Computed values

formula  system  theory  remark  result
amorphous HfO2 with 6.7 OH per nm²  HfCl4 adsorbed on a full inhibitor layer of HCOOH (bound by HCOOH + OH* → CHO2* + H2O; 6.7 per nm²), 1.19 nm² cell  transition-state theory on r²SCAN+rVV10  not checked against measurements; one patch of a glass that a learned potential made; with estimated vibrations  Arrhenius parameter Ea of molecular desorption at 250 °C 1.17 eV; log10 of the prefactor of molecular desorption in s⁻¹ at 250 °C 18.6; decadic logarithm of the molecular desorption rate constant in s⁻¹ at 150 °C 4.7; decadic logarithm of the molecular desorption rate constant in s⁻¹ at 250 °C 7.3; decadic logarithm of the molecular desorption rate constant in s⁻¹ at 350 °C 9.1
amorphous MoO3 with 4.1 OH per nm² (a model of molybdenum's native oxide)  reaction Ru(tmm)(CO)3 → Ru(tmm)(CO)2* + CO (Ru(tmm)(CO)3 = tricarbonyl(trimethylenemethane)ruthenium) at a full inhibitor layer of acetic acid (bound by AcOH + OH* → C2H3O2* + H2O; 4.1 per nm²), less one molecule per cell,, 1.46 nm² cell, gas at 10 Pa  transition-state theory on r²SCAN+rVV10  not checked against measurements; a structure isn't fully relaxed; from a constrained structure, not a true saddle; one patch of a glass that a learned potential made; the reference layer relaxed to a lower form; the separated products may be too high; with estimated vibrations  log10 of the net rate per site in s⁻¹ at 150 °C, ignoring competing reactions -14.7; log10 of the net rate per site in s⁻¹ at 350 °C, ignoring competing reactions -9.9
bare W(110)  reaction Hf(NMe2)4 → Hf(NMe2)3* + NMe2* (Hf(NMe2)4 = tetrakis(dimethylamido)hafnium) at a full inhibitor layer of aniline (bound by aniline → C6H6N* + ½ H2; 2.7 per nm²), 1.48 nm² cell  rev-vdW-DF2//r²SCAN+rVV10  not checked against measurements; the inhibitors move aside, over an unknown barrier  apparent barrier (transition state vs. separated reactants) 1.00 eV; reaction barrier from the adsorbed state 1.82 eV; transition-state energy difference between the inhibited and uninhibited surfaces (inhibited − uninhibited, each at its best site) 4.00 eV; reaction energy to the adsorbed products, relative to the separated reactants -0.11 eV
bare Cu(111)  reaction HfCp(NMe2)3 → C11H22HfN3* + H* (by C-H scission; HfCp(NMe2)3 = (cyclopentadienyl)tris(dimethylamido)hafnium) at a full inhibitor layer of butanoic acid (bound by nPrCOOH → C4H7O2* + ½ H2; 6.1 per nm²), less one molecule per cell,, 1.48 nm² cell  rev-vdW-DF2//r²SCAN+rVV10  not checked against measurements; a product has no bond to the surface, and might desorb; the inhibitors move aside, over an unknown barrier  reaction energy to the adsorbed products, relative to the separated reactants 1.03 eV
amorphous Ta2O5 with 4.7 OH per nm², carrying the product of O-H* + MoO2(acac)2 → O-MoO2(acac)* + Hacac  reaction MoO2(acac)* + H2 → MoHO(OH)(acac)*, 1.27 nm² cell  r²SCAN+rVV10  not checked against measurements; one patch of a glass that a learned potential made; the precursor's own reaction is doubtful; the reference surface relaxed to a lower form; the slab has a lower form  reaction barrier from the adsorbed state 1.60 eV; apparent barrier (transition state vs. separated reactants) 1.48 eV; reaction energy to the adsorbed products, relative to the separated reactants 0.70 eV
clean (110) facet of Mo  reaction [C4H9S]* + Si(OH)(OtBu)3 → OH* + [C4H9S]Si(OtBu)3 (Si(OH)(OtBu)3 = tris(tert-butoxy)(hydroxy)silane) at a full inhibitor layer of butanethiol (bound by BuSH → C4H9S* + ½ H2; 5.9 per nm²), less one molecule per cell,, 1.54 nm² supercell, gas pressure 10 Pa  transition-state theory on r²SCAN+rVV10  not checked against measurements; a surface atom is drawn up, over an unknown barrier; from a constrained structure, not a true saddle; with estimated vibrations  lg(A/s⁻¹) for the forward reaction of the adsorbed reactant, T = 250 °C 12.2; log10 of the rate constant from the adsorbed state in s⁻¹ at 250 °C -62.3
Si(100)-(2×1), with one H on each dimer atom, carrying the product of Si-H* + Ru(C6H6)(chd) → Si-Ru(C6H6)(chd·H)*  reaction Ru(C6H6)(chd·H)* + H2 → Ru(chd·H)(H2)* + C6H6 (with the co-reactant's H-H bond parted), 1.18 nm² cell  ωB97M-V//r²SCAN+rVV10  not checked against measurements  energy of the separated products relative to the separated reactants 0.08 eV
β-Si3N4(0001) with 6.0 Cl and 6.0 NH per nm²  reaction Ru(dmbd)(CO)3 → Ru(dmbd)(CO)2* + CO (Ru(dmbd)(CO)3 = tricarbonyl(2,3-dimethylbutadiene)ruthenium), 1.50 nm² cell  optB88-vdW//r²SCAN+rVV10  not checked against measurements  reaction energy to the adsorbed products, relative to the separated reactants 0.83 eV; energy of the separated products relative to the separated reactants 0.99 eV; energy of desorption of the volatile product 0.17 eV
OH-terminated amorphous SiO2 (4.1 OH nm⁻²)  reaction O-[C3H9Si]* + Mn(iPr-amd)2 → O-Mn(iPr-amd)* + [C3H9Si]iPr-amd (Mn(iPr-amd)2 = bis(N,N'-diisopropylacetamidinato)manganese) at a full inhibitor layer of (dimethylamino)trimethylsilane (bound by SiMe3(NMe2) + H* → SiC3H9* + C2H7N; 2.8 per nm²), 1.45 nm² supercell, gas pressure 10 Pa  transition-state theory on optB88-vdW//r²SCAN+rVV10  not checked against measurements; a higher saddle may lie on the way; an unconfirmed saddle; one patch of a glass that a learned potential made; the slab has a lower form; with estimated vibrations  log10 of the rate constant from the adsorbed state in s⁻¹ at 250 °C -24.9
OH-terminated amorphous Al2O3 (7.2 OH nm⁻²)  reaction Ru(acac)2(CO)2 → Ru(acac)2(CO)* + CO (Ru(acac)2(CO)2 = bis(acetylacetonato)dicarbonylruthenium), 2.22 nm² supercell  r²SCAN+rVV10  an unconfirmed saddle; one patch of a glass that a learned potential made; the slab has a lower form  lower bound on the imaginary frequency of the transition state 101 cm⁻¹
bare Si-Co-Si-terminated CoSi2(111) surface  HfCl4 adsorbed on a full inhibitor layer of butanethiol (bound by BuSH → C4H9S* + H*; 3.6 per nm²), less one molecule per cell,, 1.10 nm² supercell  optB88-vdW//r²SCAN+rVV10  not checked against measurements  ΔE_ads for the molecularly adsorbed state (negative = stable) -0.83 eV
bare (100) face of TiC  reaction Mo(CO)6 → Mo(CO)5* + CO*, 1.21 nm² supercell  r²SCAN+rVV10  the saddle may be that of another motion  Bader charge on the reacting Ti atom in the transition state 1.75 e; Bader charge on the reacting Mo atom in the transition state 1.30 e
non-crystalline RuO2 skin on Ru(0001) carrying 3.8 OH groups per nm² (native oxide of ruthenium, modelled)  reaction O-H* + Ru(acac)3 → O-Ru(acac)2* + Hacac (Ru(acac)3 = tris(acetylacetonato)ruthenium), 1.57 nm² supercell, gas pressure 10 Pa  transition-state theory on r²SCAN+rVV10  this method missed its lab check on sticking probabilities; one patch of a glass that a learned potential made  Arrhenius activation energy of the reaction from the adsorbed state at 250 °C 1.27 eV; lg(A/s⁻¹) for the forward reaction of the adsorbed reactant, T = 250 °C 13.0; log10 of the rate constant from the adsorbed state in s⁻¹ at 250 °C 0.8; log10 of the reverse rate constant in s⁻¹ at 250 °C 3.4; log10 of the reaction probability at 250 °C -3.7
a-Si2N2O with NH2, OH and NH surface densities of 1.7, 3.4 and 3.4 nm⁻²  reaction O-H* + Hf(NMe2)4 → O-Hf(NMe2)3* + HNMe2 (Hf(NMe2)4 = tetrakis(dimethylamido)hafnium) at a full inhibitor layer of (dimethylamino)trimethylsilane (bound by SiMe3(NMe2) + H* → SiC3H9* + C2H7N; 2.5 per nm²), 1.18 nm² supercell, gas pressure 10 Pa  transition-state theory on rev-vdW-DF2//r²SCAN+rVV10  not checked against measurements; from a constrained structure, not a true saddle; its edge-sharing tetrahedra may be unusually reactive; one patch of a glass that a learned potential made; the final products' energy is unknown; the slab has a lower form; with estimated vibrations  log10 of the net rate per site in s⁻¹ at 150 °C, ignoring competing reactions -56.6; log10 of the net rate per site in s⁻¹ at 250 °C, ignoring competing reactions -47.5; log10 of the net rate per site in s⁻¹ at 350 °C, ignoring competing reactions -41.4
amorphous TiO2 with 4.1 OH per nm²  reaction O-H* + TiCl4 → O-TiCl3* + HCl at a full inhibitor layer of acetylacetone (enol) (bound by Hacac + OH* → C5H7O2* + H2O; 2.0 per nm²), less one molecule per cell,, 1.46 nm² cell  rev-vdW-DF2//r²SCAN+rVV10  not checked against measurements; one patch of a glass that a learned potential made  apparent barrier (transition state vs. separated reactants) -0.20 eV; reaction barrier from the adsorbed state 0.46 eV; transition-state energy difference between the inhibited and uninhibited surfaces (inhibited − uninhibited, each at its best site) 0.60 eV; reaction energy to the adsorbed products, relative to the separated reactants -0.65 eV; energy of the separated products relative to the separated reactants -0.31 eV
hydroxylated w-ZnO(0001) with 5.6 bridging OH nm⁻²  reaction C3H9OSi* + H* → C3H10OSi at a full inhibitor layer of (dimethylamino)trimethylsilane (bound by SiMe3(NMe2) + H* → SiC3H9* + C2H7N; 2.8 per nm²), 1.44 nm² supercell  transition-state theory on rev-vdW-DF2//r²SCAN+rVV10  r2SCAN+rVV10 missed its lab check on layers' densities and losses; the polar slab has an unscreened field; the saddle may be that of another motion  log10 of the net rate per site in s⁻¹ at 150 °C, ignoring competing reactions -8.5; log10 of the net rate per site in s⁻¹ at 250 °C, ignoring competing reactions -3.4; log10 of the net rate per site in s⁻¹ at 350 °C, ignoring competing reactions 0.0; log10 of the net rate per site in s⁻¹ at 450 °C, ignoring competing reactions 2.4
Si0.5Ge0.5(100)-(2×1):H (1 H per dimer atom)  (cyclopentadienyl)tris(dimethylamido)hafnium adsorbed, 1.22 nm² supercell  transition-state theory on ωB97M-V//r²SCAN+rVV10  not checked against measurements; one random arrangement of the alloy  decadic logarithm of the molecular desorption rate constant in s⁻¹ at 150 °C 10.5; decadic logarithm of the molecular desorption rate constant in s⁻¹ at 250 °C 12.1
clean (0001) facet of Co  reaction CoCp2 → Co(C5H5)* + C5H5* (CoCp2 = bis(cyclopentadienyl)cobalt) at a full inhibitor layer of butanethiol (bound by BuSH → C4H9S* + ½ H2; 6.1 per nm²), less one molecule per cell,, 1.47 nm² supercell, gas pressure 10 Pa  transition-state theory on optB88-vdW//r²SCAN+rVV10  not checked against measurements; a surface atom is drawn up, over an unknown barrier; from a constrained structure, not a true saddle; its electronic state is in doubt; the inhibitors move aside, over an unknown barrier; with estimated vibrations  log10 of the rate constant from the adsorbed state in s⁻¹ at 250 °C -30.0
bare (100) face of TiN  reaction CHO2* + H2 → HCOOH + H* at a full inhibitor layer of HCOOH (bound by HCOOH → CHO2* + ½ H2; 5.6 per nm²), 1.78 nm² supercell, gas pressure 10 Pa  transition-state theory on optB88-vdW//r²SCAN+rVV10  r2SCAN+rVV10 missed its lab check on layers' densities and losses; a higher saddle may lie on the way  log10 of the net rate per site in s⁻¹ at 150 °C, ignoring competing reactions -26.6; log10 of the net rate per site in s⁻¹ at 250 °C, ignoring competing reactions -20.0; log10 of the net rate per site in s⁻¹ at 350 °C, ignoring competing reactions -15.6; log10 of the net rate per site in s⁻¹ at 450 °C, ignoring competing reactions -12.5
hydroxylated hexagonal La2O3(0001), with 10.0 OH per nm²  reaction HfCl4 → HfCl3* + Cl* at a full inhibitor layer of aniline (bound by aniline + OH* → C6H6N* + H2O; 3.3 per nm²), less one molecule per cell,, 1.20 nm² cell, gas at 10 Pa  transition-state theory on r²SCAN+rVV10  not checked against measurements; from a constrained structure, not a true saddle; the inhibitors move aside, over an unknown barrier; the slab has a lower form; the surface has many forms, and lower ones may exist; with estimated vibrations  lg(A/s⁻¹) for the forward reaction of the adsorbed reactant, T = 250 °C 13.1; log10 of the rate constant from the adsorbed state in s⁻¹ at 250 °C 8.9
GaN(0001) with 0.75 ML OH + 0.25 ML H2O on the surface Ga atoms  reaction O-H* + RuO4 → O-RuO3(OH)*, 1.05 nm² supercell  rev-vdW-DF2//r²SCAN+rVV10  r2SCAN+rVV10 missed its lab check on barriers; a higher saddle may lie on the way; a lower path may exist; other bonds change too; the polar slab has an unscreened field; the slab has a lower form  reaction barrier from the adsorbed state 0.98 eV; apparent barrier (transition state vs. separated reactants) 0.66 eV
clean (111) facet of Pt  H2O adsorbed on a full inhibitor layer of pyridine (bound by pyridine → C5H4N* + ½ H2; 4.2 per nm²), 1.67 nm² supercell  transition-state theory on rev-vdW-DF2//r²SCAN+rVV10  r2SCAN+rVV10 missed its lab check on layers' densities and losses  decadic logarithm of the molecular desorption rate constant in s⁻¹ at 150 °C 12.8
bare Ru(0001)  reaction [C2H2N3]H* + Ru(EtCp)2 → [C2H2N3]Ru(EtCp)* + EtCpH (Ru(EtCp)2 = bis(ethylcyclopentadienyl)ruthenium) at a full inhibitor layer of 1,2,4-triazole (bound by triazole → C2H3N3*; 3.8 per nm²), 1.57 nm² cell, gas at 10 Pa  transition-state theory on optB88-vdW//r²SCAN+rVV10  not checked against measurements; the product can fall back, so it assumes a further step that takes 1 s; with estimated vibrations  log10 of the net rate per site in s⁻¹ at 250 °C, ignoring competing reactions -20.9; log10 of the net rate per site in s⁻¹ at 350 °C, ignoring competing reactions -16.9
hydroxylated monoclinic ZrO2(-111) facet bearing 4.5 bridging OH groups per square nanometer  reaction O-H* + HfCl4 → O-HfCl3* + HCl at a full inhibitor layer of (dimethylamino)trimethylsilane (bound by SiMe3(NMe2) + H* → SiC3H9* + C2H7N; 3.0 per nm²), 1.33 nm² supercell, gas pressure 10 Pa  transition-state theory on rev-vdW-DF2//r²SCAN+rVV10  not checked against measurements; from a constrained structure, not a true saddle; the separated products may be too high; the top may be a constrained point on the way into the layer; with estimated vibrations  log10 of the net rate per site in s⁻¹ at 250 °C, ignoring competing reactions -16.9; log10 of the net rate per site in s⁻¹ at 350 °C, ignoring competing reactions -13.9